Simulation summary

Calculations on gamma-CuI [F-43m] (started as Pc) with PBE+D3(BJ) yield a relative energy vs. the sphalerite-type polymorph of 0.25 meV atom⁻¹.
Calculations on w-AlN with AM05 (remark: doubtful: it includes the strain energy of another functional's geometry) yield a relative energy vs. the sphalerite-type polymorph of -22.71 meV atom⁻¹.
Calculations on rocksalt SiC with WC (remark: doubtful: it includes the strain energy of another functional's geometry) yield a relative energy vs. the sphalerite-type polymorph of 688.5 meV atom⁻¹.
Calculations on AlSb [Cmcm] with PBE (remark: doubtful: it includes the strain energy of another functional's geometry) yield a relative energy vs. the sphalerite-type polymorph of 227.8 meV atom⁻¹.
Calculations on GaN [No. 166] with GFN1-xTB (tight binding) yield a relative energy vs. the sphalerite-type polymorph of 95.91 meV atom⁻¹.
With r2SCAN+D3(BJ), we obtain for wurtzite ZnO a relative energy vs. the sphalerite-type polymorph of -8.57 meV atom⁻¹.
Calculations on GaP [No. 166] with PBEsol (remark: doubtful: it includes the strain energy of another functional's geometry) yield a relative energy vs. the sphalerite-type polymorph of 128.3 meV atom⁻¹.
With PBE, we obtain for CdSe [P63/mmc] (remark: doubtful: it includes the strain energy of another functional's geometry) a relative energy vs. the sphalerite-type polymorph of 169.8 meV atom⁻¹.
With GFN1-xTB (tight binding), we obtain for B1 InN (started as rocksalt) a relative energy vs. the sphalerite-type polymorph of 135.5 meV atom⁻¹.
Calculations on BP [No. 42] with GFN1-xTB (tight binding) yield a relative energy vs. the sphalerite-type polymorph of 518.4 meV atom⁻¹.
With r2SCAN+D3(BJ), we obtain for AlAs [No. 63] (remark: doubtful: it includes the strain energy of another functional's geometry) a relative energy vs. the sphalerite-type polymorph of 332.1 meV atom⁻¹.
With SCAN, we obtain for GaSb [No. 119] (remark: doubtful: it includes the strain energy of another functional's geometry) a relative energy vs. the sphalerite-type polymorph of 222.2 meV atom⁻¹.
Calculations on rock-salt CdS [Fm-3m] (started as Pmmn) with LDA (remark: doubtful: it includes the strain energy of another functional's geometry) yield a relative energy vs. the sphalerite-type polymorph of 69.11 meV atom⁻¹.
Calculations on rocksalt BeSe with PBE (remark: doubtful: it includes the strain energy of another functional's geometry) yield a relative energy vs. the sphalerite-type polymorph of 546.6 meV atom⁻¹.
Calculations on wurtzite InAs [No. 186] with SCAN yield a relative energy vs. the sphalerite-type polymorph of 9.13 meV atom⁻¹.
Calculations on InP [P63/mmc] with AM05 (remark: doubtful: it includes the strain energy of another functional's geometry) yield a relative energy vs. the sphalerite-type polymorph of 267.7 meV atom⁻¹.